c-silicon, defect pair of a C interstitial defect and a substitutional In impurity, charge 0, spin 1/2, about Cs symmetry, nucleus: C with 3 Si at 1.80 to 1.83 Å, part of the defect and with the most spin
functional: r2SCAN on HSE06 geometries
remark: sensitive to the k-mesh
Voronoi spin population of the atom: 0.531 electrons